Calculated properties

- bilayer of GaSe-type Ga2SSe (S-Ga-Ga-Se from the bottom) on GaSe in AbbA AbbA stacking, stacking notation starts at the bottom, capitals mark anions, common in-plane lattice imposed on the layers: HSE06-D3(BJ) on r2SCAN+rVV10 geometries (remark: not checked against measurements; sensitive to the layer spacing, which this method didn't relax) E_rel (reference: AbbA BccB stacking) 102.72 meV per unit cell